Calculations on palmierite-type Ba$_{3}$P$_{2}$O$_{8}$ (+2.25% shear strain between [1-100] and [11-20]) with DFT-r2SCAN yield a strain energy of 0.784 meV/atom and a stress in shear of 0.757 GPa.

With DFT (LDA), we obtain for Cu2HgSnTe4 [I-42m] (+2.25% biaxial strain in the (001) plane) a strain energy of 4.972 meV/atom and an average of the two in-plane principal stresses (tension taken as positive) of 1.263 GPa.

Calculations on ScAgSe$_{2}$ [R3m] (+1.5% uniaxial strain along [0001]) with DFT-r2SCAN yield a strain energy of 1.586 meV/atom and a uniaxial stress (tension positive) of 1.435 GPa.

With PET-OMat-S (machine-learned potential), we obtain for ordered In$_{0.5}$Ga$_{0.5}$BN$_{2}$ [I-42m] (-0.8% uniaxial strain along [001]) a strain energy of 0.679 meV/atom and a uniaxial stress (tension positive) of -2.736 GPa.

With DFT-r2SCAN, we obtain for hexagonal Ga$_{2}$S$_{3}$ (+1% biaxial strain in the (0001) plane) a strain energy of 0.975 meV/atom and an average of the two in-plane principal stresses (tension taken as positive) of 0.687 GPa.

Calculations on ordered Cs$_{0.5}$Rb$_{2.5}$AuBr$_{2}$ [C2/m] (-1.5% biaxial strain in the (001) plane, other dimensions held) with r2SCAN+D4 yield a strain energy of 1.763 meV/atom and an average of the two in-plane principal stresses (tension taken as positive) of -0.460 GPa.

With r2SCAN+SOC, we obtain for YPb$_{2}$SbO$_{6}$ [C2/m] (+3% shear strain between [001] and [010]) a strain energy of 2.646 meV/atom and a stress in shear of 1.973 GPa.

Calculations on ScZr$_{2}$MgN [P4/mmm] (+0.8% biaxial strain in the (001) plane) with PET-OMat-S (machine-learned potential) yield a strain energy of 1.868 meV/atom and an average of the two in-plane principal stresses (tension taken as positive) of 1.995 GPa.

With PET-OMat-S (machine-learned potential), we obtain for cubic ZnO$_{2}$ (+3% biaxial strain in the (001) plane, other dimensions held) a strain energy of 15.17 meV/atom and an average of the two in-plane principal stresses (tension taken as positive) of 7.233 GPa.

With DFT-PBEsol, we obtain for CuHg$_{2}$BS$_{4}$ [I-4] (+1.5% uniaxial strain along [100], other dimensions held) a strain energy of 1.495 meV/atom and a uniaxial stress (tension positive) of 1.688 GPa.

Calculations on Sn3O4 [P21/c] (+3.6% biaxial strain in the (100) plane) with DFT (LDA) yield a strain energy of 19.11 meV/atom and an average of the two in-plane principal stresses (tension taken as positive) of 5.143 GPa.

With r2SCAN+rVV10, we obtain for trigonal Se (-0.8% biaxial strain in the (11-20) plane) a strain energy of 0.671 meV/atom and an average of the two in-plane principal stresses (tension taken as positive) of -0.467 GPa.

With GFN1-xTB (tight binding), we obtain for ordered BeTe$_{0.75}$Se$_{0.25}$ [Amm2] (+2% biaxial strain in the (010) plane) a strain energy of 8.347 meV/atom and an average of the two in-plane principal stresses (tension taken as positive) of 3.042 GPa.

Calculations on ordered Mg$_{0.8}$Zn$_{0.2}$Se [R3m] (+3% uniaxial strain along [1-100]) with SevenNet-l3i5 (machine-learned potential) yield a strain energy of 3.885 meV/atom and a uniaxial stress (tension positive) of 1.620 GPa.

With DFT-HSE06, we obtain for SbSO [I4/mmm] (+2% uniaxial strain along [110]) a strain energy of 4.251 meV/atom and a uniaxial stress (tension positive) of 3.874 GPa.

With PET-OMat-S (machine-learned potential), we obtain for GeC [R-3m] (-1.5% biaxial strain in the (0001) plane) a strain energy of 7.726 meV/atom and an average of the two in-plane principal stresses (tension taken as positive) of -6.790 GPa.